DFT results

r²SCAN gives ZnIrRu₂Si₂ [P3̄m1] a calculated band-gap energy of 0.00 eV.